Simulation summary

1. V₉Zn₂Si₁₆ (P1), far configuration: PET-OMat-S (machine-learned potential) E(pair) − E(isolated defects) 0.048 eV
2. MnGaGe (I4/mmm): r2SCAN average DOS within approximately ±0.4 eV of the Fermi level 0.484 states/eV per atom, spin polarisation of the electronic states near the Fermi level -18.74 %, largest local spin magnetic moment μ_spin 3.291 μ_B [experimental value: MnGaGe (Cu2Sb type, P4/nmm): ordered moment = 1.66 μB (for Mn, M(I) site)]
3. Ta₅Si₃ (pentatantalum trisilicide) (Fmmm), platinum dopant on a tantalum site (site 1 of 3), 1 out of 20: optPBE-vdW average DOS within approximately ±0.4 eV of the Fermi level 0.415 states/eV per atom
4. Ca₂RuIrSn₄ (Amm2), strontium dopant on a calcium site (next to 3 Ir and 10 Sn), 1 out of 8: r2SCAN a-axis lattice constant 7.616 Å, cell length b 4.314 Å, unit-cell edge length c 10.98 Å, average distance from the impurity site to the 13 nearest atoms 3.399 Å, per-atom volume change ΔV/V_0 1.095 %
5. La₂Pt₄AlGe₃ (P4̄m2), neutral vacancy on the platinum sublattice (site 1 of 3), 30 atoms per supercell: r2SCAN average outward movement of the atoms coordinating the defect site 0.003 Å, largest atomic shift in the host crystal 0.170 Å
6. ZrNbMn4 (P-3m1), (10-10) surface, 12.5 Å film: r2SCAN+rVV10 work function 3.99 eV
7. Co3Pt2Al, (110) film, about 8 Å thick ({110} on the underlying tetragonal axes), with Mn for the outermost Al: SOGGA magnetization M 1.14 Bohr magnetons per atom
8. Hf₂ZrNbN₄ (P4/mmm), neutral vacancy on the nitrogen sublattice (next to 2 Hf, 2 Nb and 2 Zr), 32 atoms per supercell: PBEsol+DMFT largest screened d-shell local moment in the paramagnetic phase 0.114 μ_B, maximum instantaneous local moment of a d shell 1.640 μ_B